[G0W0 from r2SCAN + r2SCAN+rVV10 relaxation energies] α-GeSe (Pnma, #62), C interstitial (remark: a charge may not be stable; a lower state may be missing; not converged with the cell's size; not checked against measurements): (+2/+1) thermodynamic transition level above the valence band edge = 0.34 eV
[G0W0 from r2SCAN + r2SCAN relaxation energies] HfO2 (Pca2_1, #29), Ar interstitial (remark: the carriers may be the host's own; a lower state may be missing; the host's gap may be too narrow; the carriers probably lie mostly on the host's atoms; the guest may have taken a host atom's site; not converged with the cell's size; not checked against measurements): (+2/0) thermodynamic transition level above the valence band edge = 1.70 eV